Computed values

When rhombohedral KPdF6 (space group R-3m, rhombohedral) (uniaxial strain ε = -2.4% along [1-100]) is calculated with r²SCAN, the c lattice constant is 7.214 Å, the D_calc is 3.818 g/cm³, the avg. NN distance rNN is 1.981 Å, the minimum first-shell coordination distance d_min of K is 2.670 Å, the distance from K to its farthest first-shell neighbor is 2.916 Å and the mean ε_trans is 0.667 %. When triclinic C6H8O4 (space group P1, triclinic) (P = 4 GPa) is calculated with DD-r²SCANH (remark: doubtful: the cell's symmetry or starting geometry may have kept it from a lower structure), the calculated band gap is 6.52 eV.